a single Pb adatom on Pd(100) by DFT-PBEsol → d_min(adatom–Pd) at the lowest-energy adsorption site 2.70 angstrom, adsorption height at the most stable site, measured from the clean surface's topmost atom 1.89 angstrom, Bader charge in the ground-state adsorption site 0.57 e, adatom local spin magnetic moment, magnitude, by Hirshfeld analysis at the energetically most favorable site 0.00 μ_B